DFT results

Na2LiGaAs2 [Cmce] / r2SCAN / crystal density 3.67 g/cm³ / formation energy ΔEcp relative to the most competing phases -71 meV atom⁻¹ / cohesive energy (E_coh) 2.74 eV per atom
Li7Fe6O13 [R-3] / r²SCAN+U / crystal density 4.23 g/cm³ / formation energy ΔEcp relative to the most competing phases 52 meV atom⁻¹